Relaxed structures from a DFT study of the reaction Ni(CH2CHCH2)(Cp)* → Ni(cyclo[CCHCHCHCH])(CH2CHCH2)* + H* on Ni-terminated δ-Ni2Si(100) (axes b < a < c) precovered with 2.9 N(CH3)2 per nm²

They can include metastable forms and reference structures, such as a clean host or a free molecule. Learned potentials proposed many of the starting structures, and made any amorphous part.

A slab (C6H18N3Ni48Si24), relaxed in rev-vdW-DF2 with the first 32 atoms held:
99
Lattice="10.2355 0 0 -0.551 10.2207 0 0 0 25" pbc="T T F"
Ni 0.311 1.679 6
Ni 7.85 4.234 6
Ni 5.154 6.789 6
Ni 2.457 9.344 6
Ni 4.737 0.949 6.646
Ni 2.041 3.504 6.646
Ni 9.58 6.059 6.646
Ni 6.883 8.614 6.646
Si 9.008 0.055 6.872
Si 6.311 2.61 6.872
Si 3.615 5.165 6.872
Si 0.918 7.72 6.872
Si 2.542 1.332 7.232
Si -0.155 3.887 7.232
Si 7.384 6.443 7.232
Si 4.687 8.998 7.232
Ni 8.507 2.226 7.459
Ni 5.81 4.782 7.459
Ni 3.114 7.337 7.459
Ni 0.417 9.892 7.459
Ni 6.777 0.401 8.104
Ni 4.081 2.956 8.104
Ni 1.384 5.511 8.104
Ni 8.923 8.067 8.104
Ni 0.762 2.154 8.508
Ni 8.3 4.709 8.508
Ni 5.604 7.264 8.508
Ni 2.907 9.819 8.508
Ni 9.268 0.329 9.154
Ni 6.571 2.884 9.154
Ni 3.874 5.439 9.154
Ni 1.178 7.994 9.154
Si 5 1.216 9.329
Si 2.285 3.784 9.347
Si 7.136 8.89 9.312
Si 9.846 6.319 9.359
Si 8.73 2.465 9.782
Si 6.033 5.023 9.782
Si 3.344 7.586 9.769
Si 0.649 10.129 9.798
Ni 2.774 1.584 9.89
Ni 7.625 6.691 9.884
Ni 4.928 9.258 9.942
Ni 0.071 4.121 9.965
Ni 1.787 5.939 10.511
Ni 9.343 8.485 10.524
Ni 7.226 0.869 10.593
Ni 4.453 3.375 10.584
Ni 0.324 1.733 11.028
Ni 7.922 4.277 11.004
Ni 5.195 6.86 11.061
Ni 2.516 9.39 11.072
Ni 6.854 8.613 11.531
Ni 4.712 0.926 11.56
Ni 2.006 3.46 11.599
Ni 9.567 6.027 11.611
Si 2.527 1.317 12.192
Si 6.213 2.534 12.152
Ni 5.811 4.761 12.151
Si 3.571 5.092 12.162
Si 7.381 6.444 12.183
Ni 3.06 7.288 12.165
Ni 0.384 9.871 12.201
Si 8.386 10.207 12.19
Ni 8.425 2.183 12.312
Si 0.839 7.673 12.345
Si 4.646 8.934 12.323
Si -0.15 3.889 12.376
Ni 1.406 5.514 12.862
Ni 8.87 8.052 12.882
Ni 6.737 0.354 12.99
Ni 4.051 2.955 13.048
N 9.31 3.122 13.874
H 7.824 4.615 14.107
N 5.045 9.323 14.097
H 0.582 1.655 14.153
H 3.95 0.413 14.319
H 6.538 7.83 14.348
C 10.099 2.236 14.743
C 8.432 3.942 14.723
H 5.547 4.736 14.747
N 4.078 3.229 14.863
C 5.756 8.333 14.928
C 3.984 9.931 14.918
H 9.423 1.532 15.258
H 7.758 3.281 15.294
H 5.046 7.579 15.315
H 3.315 9.148 15.322
H 2.607 1.821 15.402
H 9.034 4.545 15.428
H 0.402 2.834 15.498
C 4.822 4.318 15.459
H 4.988 0.264 15.757
C 3.179 2.651 15.83
H 4.146 5.144 15.776
H 6.229 8.845 15.783
H 2.463 3.407 16.22
H 5.362 3.977 16.368
H 3.741 2.273 16.712
